Computed values

With SOGGA11, we obtain for La3SnO2 in I4/mmm a heat of formation of -2.03 eV atom⁻¹.
Calculations on NiMnO2F2 in Cmmm with rVV10 (remark: not the ground state) yield a heat of formation of -1.71 eV atom⁻¹.